First-principles data

* gaseous FeCpEt(CO), name: carbonyl(cyclopentadienyl)(ethyl)iron: binary-encounter-Bethe (BEB) theory on G0W0 levels//ωB97X-D3(BJ) (remark: not checked against measurements; a ground state's spin is unsure) total electron-impact ionization cross section at 50 eV 23.5 Å², total electron-impact ionization cross section at 70 eV 25.3 Å², total electron-impact ionization cross section at 100 eV 25.2 Å², total electron-impact ionization cross section at 200 eV 20.8 Å², total electron-impact ionization cross section at 500 eV 12.8 Å², total electron-impact ionization cross section at 1000 eV 7.87 Å²
* gaseous HfMeCl2, name: dichloro(methyl)hafnium: binary-encounter-Bethe (BEB) theory on G0W0 levels//ωB97X-D3(BJ) (remark: not checked against measurements) total electron-impact ionization cross section at 50 eV 14.5 Å², total electron-impact ionization cross section at 70 eV 15.0 Å², total electron-impact ionization cross section at 100 eV 14.3 Å², total electron-impact ionization cross section at 200 eV 11.0 Å², total electron-impact ionization cross section at 500 eV 6.27 Å², total electron-impact ionization cross section at 1000 eV 3.76 Å²
* gaseous Te(NH2)(OtBu), name: amido(tert-butoxo)tellurium: binary-encounter-Bethe (BEB) theory on G0W0 levels//ωB97X-D3(BJ) (remark: not checked against measurements) total electron-impact ionization cross section at 50 eV 20.7 Å², total electron-impact ionization cross section at 70 eV 21.6 Å², total electron-impact ionization cross section at 100 eV 20.8 Å², total electron-impact ionization cross section at 200 eV 16.3 Å², total electron-impact ionization cross section at 500 eV 9.48 Å², total electron-impact ionization cross section at 1000 eV 5.72 Å²
* gaseous RhCp(PF3), name: (cyclopentadienyl)(trifluorophosphine)rhodium: binary-encounter-Bethe (BEB) theory on G0W0 levels//ωB97X-D3(BJ) (remark: not checked against measurements; a ground state's spin is unsure) total electron-impact ionization cross section at 50 eV 23.2 Å², total electron-impact ionization cross section at 70 eV 24.9 Å², total electron-impact ionization cross section at 100 eV 24.8 Å², total electron-impact ionization cross section at 200 eV 20.5 Å², total electron-impact ionization cross section at 500 eV 12.5 Å², total electron-impact ionization cross section at 1000 eV 7.68 Å²
* gaseous WMe3, name: trimethyltungsten: binary-encounter-Bethe (BEB) theory on G0W0 levels//ωB97X-D3(BJ) (remark: not checked against measurements) total electron-impact ionization cross section at 50 eV 17.0 Å², total electron-impact ionization cross section at 70 eV 17.4 Å², total electron-impact ionization cross section at 100 eV 16.5 Å², total electron-impact ionization cross section at 200 eV 12.7 Å², total electron-impact ionization cross section at 500 eV 7.31 Å², total electron-impact ionization cross section at 1000 eV 4.39 Å²
* gaseous RhCp(CNMe), name: (cyclopentadienyl)(methyl isocyanide)rhodium: binary-encounter-Bethe (BEB) theory on G0W0 levels//ωB97X-D3(BJ) (remark: not checked against measurements; a ground state's spin is unsure) total electron-impact ionization cross section at 50 eV 27.0 Å², total electron-impact ionization cross section at 70 eV 28.1 Å², total electron-impact ionization cross section at 100 eV 27.2 Å², total electron-impact ionization cross section at 200 eV 21.5 Å², total electron-impact ionization cross section at 500 eV 12.6 Å², total electron-impact ionization cross section at 1000 eV 7.67 Å²
* gaseous MoCl2(PMe3), name: dichloro(trimethylphosphine)molybdenum: binary-encounter-Bethe (BEB) theory on G0W0 levels//ωB97X-D3(BJ) (remark: not checked against measurements) total electron-impact ionization cross section at 50 eV 26.4 Å², total electron-impact ionization cross section at 70 eV 27.2 Å², total electron-impact ionization cross section at 100 eV 25.9 Å², total electron-impact ionization cross section at 200 eV 19.9 Å², total electron-impact ionization cross section at 500 eV 11.4 Å², total electron-impact ionization cross section at 1000 eV 6.82 Å²